We ran HSE06 hybrid DFT on NiAs-type NbS in P63/mmc (at 5 GPa) and found that its density of states within about 0.2 eV of the Fermi energy is 0.524 states/eV per atom and its mean Fermi speed is 6.735 10⁵ m/s. When orthorhombic Cr3Mo in Cmcm is calculated with r2SCAN meta-GGA, the density of states within about 0.2 eV of the Fermi energy is 0.669 states/eV per atom. We ran r2SCAN+rVV10 on orthorhombic Ba3Cu in Cmmm and found that its density of states within about 0.2 eV of the Fermi energy is 1.414 states/eV per atom and its mean Fermi speed is 2.121 10⁵ m/s. When trigonal MoNbS6Ti in P3m1 is calculated with DFT-LDA (remark: doubtful: the average over energy may be far from the value at the Fermi level itself, and can even change the other way), the density of states within about 0.2 eV of the Fermi energy is 0.484 states/eV per atom.